Task: estimate the r2SCAN + SOC result for monoclinic ordered CuGaSe0.5S1.5 in C2.
Answer: r2SCAN+SOC band gap 1.07 eV
Experimentally, CuGaSe0.5S1.5 (alloy, I-42d) has an optical gap of 2.14 eV (temperature not clearly stated, probably 77 K, absorption).

Task: estimate the r2SCAN + SOC result for monoclinic Sn2SiS4 in Cm.
Answer: r2SCAN+SOC band gap 1.06 eV
Experimentally, Sn2SiS4 (monoclinic, P21/c) has a band gap of 2.0 eV.

Task: estimate the r2SCAN + SOC result for rhombohedral BaPdF6 (barium hexafluoropalladate) in R-3m.
Answer: r2SCAN+SOC band gap 2.50 eV

Q: What does r2SCAN + SOC give for Y2CrO6 in C2/c?
A: The r2SCAN+SOC band gap is 2.08 eV.

Task: estimate the r2SCAN + SOC result for rhombohedral Ca3CdCl8 in R-3m.
Answer: r2SCAN+SOC band gap 4.38 eV

Task: estimate the r2SCAN + SOC result for orthorhombic PbAl4O7 in Pmn2_1.
Answer: r2SCAN+SOC band gap 3.93 eV

Task: estimate the r2SCAN + SOC result for triclinic C16H14N2O5 in P-1.
Answer: r2SCAN+SOC band gap 1.13 eV

Q: What does r2SCAN + SOC give for cubic CuCo4InSe8 in F-43m?
A: The r2SCAN+SOC band gap is 0.23 eV.

Task: estimate the r2SCAN + SOC result for trigonal ordered Cs1.5Rb0.5NaAs in P3m1.
Answer: r2SCAN+SOC band gap 0.65 eV

Task: estimate the r2SCAN + SOC result for tetragonal Ag2Cu2TiS4 in I-42m.
Answer: r2SCAN+SOC band gap 1.72 eV

Task: estimate the r2SCAN + SOC result for triclinic Rb2U3O8(TeO3)2 in P-1.
Answer: r2SCAN+SOC band gap 1.89 eV

Q: What does r2SCAN + SOC give for orthorhombic Li3AgBr4 in Pmn2_1?
A: The r2SCAN+SOC band gap is 3.83 eV.

Task: estimate the r2SCAN + SOC result for Dion–Jacobson CsLaTa2O7.
Answer: r2SCAN+SOC band gap 2.82 eV

Task: estimate the r2SCAN + SOC result for tetragonal Sr4PSe2Cl in I4/mmm.
Answer: r2SCAN+SOC band gap 1.58 eV

Task: estimate the r2SCAN + SOC result for trigonal ordered Rb1.5Li0.5MgCl4 in P-3m1.
Answer: r2SCAN+SOC band gap 5.78 eV

Q: What does r2SCAN + SOC give for monoclinic SiO2 (silica) in C2/m?
A: The r2SCAN+SOC band gap is 6.60 eV.
In the lab, SiO2 (quartz, P3121) shows a band gap of 9.0 eV (approximate).

Task: estimate the r2SCAN + SOC result for Cs2K2SI2 in I4/mmm.
Answer: r2SCAN+SOC band gap 2.00 eV

Q: What does r2SCAN + SOC give for orthorhombic KVO2(SO4)·H2O in P2_12_12_1?
A: The r2SCAN+SOC band gap is 1.94 eV.

Task: estimate the r2SCAN + SOC result for hexagonal BaGa(BO3)F2 in P6_3/m.
Answer: r2SCAN+SOC band gap 6.02 eV

Q: What does r2SCAN + SOC give for GaRhMoO6 in P42nm?
A: The r2SCAN+SOC band gap is 0.38 eV.

Task: estimate the r2SCAN + SOC result for monoclinic Tl2PbHfS4 in C2/c.
Answer: r2SCAN+SOC band gap 0.85 eV

Task: estimate the r2SCAN + SOC result for orthorhombic Cs5BiO4F2 in Amm2.
Answer: r2SCAN+SOC band gap 2.61 eV

Task: estimate the r2SCAN + SOC result for tetragonal AgPbSeF in P4/nmm.
Answer: r2SCAN+SOC band gap 1.36 eV

Task: estimate the r2SCAN + SOC result for CdZnSn2As4 in I-4.
Answer: r2SCAN+SOC band gap 0.07 eV